Computed values

* Ca4Cr3O10 [I4/mmm]: DFT-r2SCAN magnetic moment per atom 0.35 μB/atom
* FePt2Ni [#123]: DFT-r2SCAN magnetic moment per atom 1.29 μB/atom